First-principles data

InSiS3 (C2/m, #12), p-type conduction / r2SCAN + SOC / absolute Seebeck coefficient S(T = 600 K) at doping level N = 1e+18 cm⁻³ 746 μV K⁻¹ / absolute Seebeck coefficient S(T = 600 K) at doping level N = 1e+19 cm⁻³ 548 μV K⁻¹ / absolute Seebeck coefficient S(T = 600 K) at doping level N = 1e+20 cm⁻³ 349 μV K⁻¹ / absolute Seebeck coefficient S(T = 600 K) at doping level N = 1e+21 cm⁻³ 154 μV K⁻¹
AgCNH2S2 (I-42d, #122), p-type conduction / r2SCAN + SOC / absolute Seebeck coefficient S(T = 600 K) at doping level N = 1e+18 cm⁻³ 787 μV K⁻¹ / absolute Seebeck coefficient S(T = 600 K) at doping level N = 1e+19 cm⁻³ 588 μV K⁻¹ / absolute Seebeck coefficient S(T = 600 K) at doping level N = 1e+20 cm⁻³ 390 μV K⁻¹ / absolute Seebeck coefficient S(T = 600 K) at doping level N = 1e+21 cm⁻³ 192 μV K⁻¹